Calculated properties

Q: What does PBEsol give for Al$_4$Au$_3$Ba$_2$As (P-4m2)?
A: The average DOS within approximately ±0.4 eV of the Fermi level is 0.517 states/eV per atom.